Calculated properties

| Compound | Symmetry | System | Method | Result |
|---|---|---|---|---|
| PbSn3O8 | Pm, monoclinic | +2% (001) biaxial strain | DFT-r2SCAN | energy relative to the unstrained cell 5.678 meV/atom; mean in-plane stress, positive in tension 3.901 GPa |
| Co5Pt2Fe7 | P4/mmm, tetragonal | - | PBEsol+DMFT | largest lasting moment of a d shell in the paramagnet 2.446 μB; largest instantaneous moment of a d shell 2.721 μB |
| Ir4B | R-3m, rhombohedral | - | PET-OMAD-S (machine-learned potential) | energy of formation 0.0 eV/atom |
| CrCuIn2S4 | Amm2, orthorhombic | - | DFT (LDA) | energy of formation -0.5 eV/atom |
| 211 MAX phase vanadium aluminum carbide | - | +1.5% (10-10) biaxial strain | SevenNet-l3i5 (machine-learned potential) | volume 12 Å³/atom |
| ScYCs2O4 | P-3m1, trigonal | - | DFT-PBEsol | static permittivity 32 |
| Ga5Cd3Mg | Fmm2, orthorhombic | sheared by +2.4% between the [100] and [001] axes | HSEsol | calculated band gap 0.0 eV |
| GaZr5Ge2 | I4/mcm, tetragonal | in the unit cell of Zr5GaSn2 | DFT-r2SCAN | density of states within about 0.4 eV of the Fermi level 0.891 states/eV per atom |
| ZrHfS3Se | Pm, monoclinic | - | SevenNet-0+D3(BJ) (machine-learned potential) | energy of formation -1.6 eV/atom |
| Zn2PbSSe2 | P3m1, trigonal | - | DFT-PBEsol | density 7.151 g/cm³; mean distance to the nearest neighbour 2.645 Å; lattice constant a 3.827 Å; lattice constant c 19.33 Å; mean distance from the Zn site to its 6 nearest neighbours 2.625 Å |
| TeAsI | P21/m, monoclinic | +2.4% (100) biaxial strain | HSE06+D3 | lattice constant a 6.825 Å; lattice constant b 4.128 Å; lattice constant c 7.214 Å; density 5.385 g/cm³; mean distance to the nearest neighbour 2.794 Å; shortest distance from As to its first shell of neighbours 2.677 Å |
| PtNiRu2Si2 | P4/mmm, tetragonal | - | SevenNet-l3i5 (machine-learned potential) | lowest optical phonon at the zone centre (negative if imaginary) 74.93 cm⁻¹ |